First-principles data

At the RPBE level, cuprous azide (I4₁/a, No. 88) (remark: of the electrons alone, at long wavelengths) shows an index of refraction of 1.60 and an optical anisotropy Δn of 0.818.

According to HSE, barium nickel tantalate (P-3m1, No. 164) (structure optimized with r2SCAN+U) (remark: on the structure from r²SCAN+U, of the electrons alone, at long wavelengths) has an index of refraction of 2.08 and an optical anisotropy Δn of 0.0148.

According to GGA-PBEsol, TmFeO3 (Pnma) (remark: of the electrons alone, at long wavelengths) has an index of refraction of 4.07 and an optical anisotropy Δn of 0.390.

At the PBE+D3 level, bismuth tellurium iodide (P3m1, No. 156) (remark: of the electrons alone, at long wavelengths) shows an index of refraction of 3.59 and an optical anisotropy Δn of 0.662.

According to DFT-LDA, dipotassium trimolybdate (C2/c, No. 15) (remark: of the electrons alone, at long wavelengths) has an index of refraction of 1.89 and an optical anisotropy Δn of 0.0991.

According to r²SCAN, strontium gallium sulfide (Fddd, No. 70) (r2SCAN-D4 optimized structure) (remark: of the electrons alone, at long wavelengths) has an index of refraction of 2.21 and an optical anisotropy Δn of 0.217.

At the revPBE level, Bi2MoO6 (P21/c) (remark: it relaxed far from the starting structure; of the electrons alone, at long wavelengths) shows an index of refraction of 2.07 and an optical anisotropy Δn of 0.0648.

According to r2SCAN+U with independent particles and HSE06's gap, at long wavelengths, spinel CdCr2O4 (Fd-3m) (on the r2SCAN+U structure) has an index of refraction of 2.09 and an optical anisotropy Δn of 0.000.